Simulation summary

HISS gives HfTa4Nb5 (101) (P4/mmm, #123) (6.4-Å-thick slab) (remark: doubtful: it includes the strain energy of another functional's geometry) a surface energy per unit area of 2.55 J/m2.
LDA predicts that a neutral Li interstitial in Ga4NAs3 (Amm2) (32-atom cell) has a density of states N(E) averaged over approximately E_F ± 0.4 eV of 0.126 states/eV per atom.
optPBE-vdW gives platinum incorporated on the ruthenium sublattice in TaRuCu (I4mm, #107) (on 1 of 9 sublattice sites) (remark: doubtful: it includes the strain energy of another functional's geometry) a substitutional energy of -0.43 eV.
HSE12s gives Li3ClI2 (100) (Imm2, #44) (6.4-Å-thick slab) a calculated VBM–CBM gap of 5.44 eV.